Computed values

Task: estimate the ωB97M-V//ωB97X-D3(BJ) result for the gas-phase Cl-loss channel [AsOCl3]⁺ → [AsOCl2]⁺ + Cl (remark: not checked against measurements).
Answer: E_diss at 0 K 1.88 eV

Q: What does r²SCAN-D4//PBE0-D3(BJ) give for the gas-phase reaction Y(NHtBu)3 → Y(NHtBu)2 + NHtBu (remark: not checked against measurements)?
A: The bond dissociation enthalpy (BDE) at 298 K is 359.6 kJ mol⁻¹.

Q: What does ωB97X-D3(BJ) give for gaseous AlMe(OAc) (name: (acetato)(methyl)aluminium)?
A: The zero-point energy EZP is 2.391 eV.

Q: What does HISS give for a Si dangling bond (backed by three O) near the interface of SiO2 on Si0.75Ge0.25(001) strained to Si (3.6 Å into the amorphous SiO2 from interface 2, total charge 0, reaction: Si-H + H2O → Si-OH + H2) (remark: one path at one site in one model; an end point may not be fully relaxed; the products have a lower arrangement; not checked against measurements)?
A: The energy of the final state with respect to the neutral passivated site alone and a free H2O molecule is -0.59 eV.

Q: What does HSE06 at r²SCAN's lattice give for B on Si's site next to S on Si's site in diamond cubic Si [Fd-3m] (charge 0, C3v symmetry)?
A: The average distance between the defect B and its 3 neighbouring Si atoms in a supercell of 64 lattice sites sampled at a single k-point is 2.024 Å and the average distance between the defect S and its 3 neighbouring Si atoms in a supercell of 64 lattice sites sampled at a single k-point is 2.333 Å.

Task: estimate the r²SCAN+rVV10 result for the reaction P-O + NH3 → P-NH2 + H-O of one molecule with one P-O bond in Si32P4O74 supercell representing PSG with Si/P = 8 (one bond selected for low ETS, r = 1.59 Å, CN(attacked P) = 4 O, CN(leaving O) = 2 P, θ(P–O–P) = 132°) (remark: the glass is a bond-switching model; the highest of 2 saddles; rough, as the saddle's unstable mode wasn't resolved; a higher saddle may lie on the way).
Answer: ΔE_ZPE at the TS (vs. free gas + empty glass) 0.15 eV

Task: estimate the r²SCAN + a Boltzmann size-effect model result for CaAg [Cmcm] ((010) top surface, current along [100], single crystal with fully diffuse surfaces) (remark: not checked against measurements; its bulk resistivity comes from a calculation that missed its lab check).
Answer: resistivity at 295 K for a film thickness of 5 nm 26.4 micro-ohm cm, resistivity at 295 K for a film thickness of 10 nm 20.8 micro-ohm cm and resistivity at 295 K for a film thickness of 20 nm 17.8 micro-ohm cm

Task: estimate the rev-vdW-DF2 result for Al(C2H5)Cl(ads) → Al(C2H5)(ads) + Cl(ads) on CoAl(110) with mixed Al/Co termination (remark: this method puts whole depositions too far uphill).
Answer: reaction energy relative to isolated adsorbed species, without coadsorbate interactions -0.24 eV